Calculated properties

crystal  space group  method  result
Na2B2S7  C2/c  DFT (r2SCAN)  B 2p PDOS per atom integrated over occupied states 2.4; S 3p PDOS per atom integrated over occupied states 4.4; centre of gravity of the occupied S 3p states with respect to the top of the valence band -3.04 eV
HfRh5In4  P4/mmm  DFT (r2SCAN)  In 5p PDOS per atom integrated over occupied states 2.0; DOS-weighted average of E − EF over occupied In 5p states -4.19 eV
C8H16BaN4O9S2  P-1  r2SCAN+rVV10  Ba 5p PDOS per atom integrated over occupied states 6.0; centre of gravity of the occupied Ba 5p states with respect to the top of the valence band -11.40 eV; C 2p PDOS per atom integrated over occupied states 2.3; centre of gravity of the occupied C 2p states with respect to the top of the valence band -6.16 eV; O 2p PDOS per atom integrated over occupied states 4.9; centre of gravity of the occupied O 2p states with respect to the top of the valence band -4.52 eV
Zr4RhPd  P4/mmm  DFT (r2SCAN)  Zr 4d PDOS per atom integrated over occupied states 3.0; DOS-weighted average of E − EF over occupied Zr 4d states -1.76 eV; Rh 4d PDOS per atom integrated over occupied states 8.3; DOS-weighted average of E − EF over occupied Rh 4d states -2.98 eV; Pd 4d PDOS per atom integrated over occupied states 9.2; DOS-weighted average of E − EF over occupied Pd 4d states -3.82 eV
C10H9NO6Zn  P-1  r2SCAN+rVV10  C 2p PDOS per atom integrated over occupied states 2.5; centre of gravity of the occupied C 2p states with respect to the top of the valence band -4.68 eV; O 2p PDOS per atom integrated over occupied states 4.8; centre of gravity of the occupied O 2p states with respect to the top of the valence band -3.00 eV
CsTl(SeO4)2  R-3  DFT (r2SCAN)  Cs 5p PDOS per atom integrated over occupied states 6.0; centre of gravity of the occupied Cs 5p states with respect to the top of the valence band -5.05 eV; Tl 6s PDOS per atom integrated over occupied states 0.7; centre of gravity of the occupied Tl 6s states with respect to the top of the valence band -5.53 eV; Tl 6p PDOS per atom integrated over occupied states 0.7; centre of gravity of the occupied Tl 6p states with respect to the top of the valence band -4.04 eV
Dy(HCO2)3  R3m  DFT (r2SCAN)  O 2p PDOS per atom integrated over occupied states 4.7; centre of gravity of the occupied O 2p states with respect to the top of the valence band -3.24 eV
KBaAmWO6  F-43m  DFT (r2SCAN)  K 3p PDOS per atom integrated over occupied states 5.9; centre of gravity of the occupied K 3p states with respect to the top of the valence band -13.92 eV; Ba 5p PDOS per atom integrated over occupied states 5.9; centre of gravity of the occupied Ba 5p states with respect to the top of the valence band -13.20 eV; Am 6d PDOS per atom integrated over occupied states 1.2; centre of gravity of the occupied Am 6d states with respect to the top of the valence band -4.57 eV